DFT results

formula & symmetry & functional & result & observed \\
\hline
LiAg₂Sb & Pmmn, #59 & G₀W₀@r²SCAN & lifetime of electrons at 2 eV by G0W0 15.3 fs; inelastic mean free path of electrons at 2 eV by G0W0 12.5 nm; inelastic mean free path of electrons at 5 eV by G0W0 2.5 nm; lifetime of holes at 2 eV by G0W0 14.7 fs; inelastic mean free path of holes at 2 eV by G0W0 10.1 nm & - \\
BaTiO₃ & Cmc2₁, #36 & TASK & calculated band gap 2.95 eV & BaTiO3 (P4mm): band gap = 3.3 eV (n-type) \\
GdCoO₃ & R-3c, #167 & r2SCAN & density 8.43 g/cm³; energy above competing phases 26 meV/atom; cohesive energy 5.97 eV/atom & GdCoO3 (perovskite, Pnma): density = 8.397 g/cm³ (from unit-cell volume) \\
Fe₅AlS₈ & P3m1, #156 & r2SCAN & lowest plasma frequency of any direction 0.06 eV; highest plasma frequency of any direction 1.45 eV; plasma frequency along a 1.45 eV; plasma frequency along b 1.45 eV; plasma frequency along c 0.06 eV; root-mean-square Fermi velocity 1.31 10⁵ m/s & - \\